First-principles data

Pd3Pb3Bi4 [I-43d]
functional: r²SCAN+rVV10
ρ_calc: 11.59 g cm⁻³
E_compound − E_competing phases: 61 meV atom⁻¹
E_coh: 3.43 eV per atom
total density of states (TDOS) at EF: 0.58 per eV per atom